* 4H-SiC, C–C defect pair (C(Si)–C(i)), 4H polytype, charge -1, spin 1/2, on the quasi-cubic site of Si, about Cs symmetry, nucleus: Si with 4 C at 1.88 Å, 2.72 Å from the atom with the most spin, mean of 2 alike: HSE06 (remark: the isotropic part lacks core polarization) ²⁹Si Fermi contact term -64.7 MHz, anisotropic ²⁹Si hyperfine constant b (A∥ = a + 2b) -3.61 MHz